r2SCAN molecular dynamics gives one impact of a neutral 25 eV Xe atom on Si(100)-(2×1), with one Cl on each dimer atom (incident along the normal, aimed at a point 0.1 Å from the highest Si atom, on a line that passes 0.75 Å from Cl 1.9 Å above the top and 0.10 Å from Si at the top, slab at 0 K, depths below the host's highest atom, negative above it) (remark: one trajectory, not a mean) a distance from the projectile to its nearest atom (at 1.3 fs) of 4.05 Å, a distance from the projectile to its nearest atom (at 11.6 fs) of 3.44 Å, a distance from the projectile to its nearest atom (at 22.3 fs) of 2.82 Å, a distance from the projectile to its nearest atom (at 33.4 fs) of 2.30 Å, a distance from the projectile to its nearest atom (at 43.4 fs) of 2.14 Å and a distance from the projectile to its nearest atom (at 46.2 fs) of 2.18 Å.
r2SCAN molecular dynamics predicts that one impact of a neutral 25 eV C atom on rearranged form of bare β-Si3N4(0001) (incident along the normal, on a line that passes 1.78 Å from N 0.8 Å below the top and 0.46 Å from Si 1.9 Å below the top, slab at 0 K, depths below the host's highest atom, negative above it) (remark: one trajectory, not a mean) has a distance from the projectile to its nearest atom (at 0.4 fs) of 3.10 Å, a distance from the projectile to its nearest atom (at 3.6 fs) of 2.60 Å, a distance from the projectile to its nearest atom (at 6.7 fs) of 2.18 Å, a distance from the projectile to its nearest atom (at 9.8 fs) of 1.79 Å, a distance from the projectile to its nearest atom (at 13.4 fs) of 1.20 Å and a distance from the projectile to its nearest atom (at 14.5 fs) of 1.18 Å.